crystal	symmetry	system	theory	result	experimental value
Ba3NiO4	R-3c	-1.2% uniaxial strain along [11-20]	r²SCAN+rVV10	calculated energy gap 1.1 eV	-
orthorhombic titanium orthosilicate	Pnc2	-	PBEsol	low-frequency dielectric constant 26	Ti0.5Si0.5O2 (alloy): static permittivity = 23 (sol-gel film calcined at 600 C, 0.5 kHz to 13 MHz, approximate)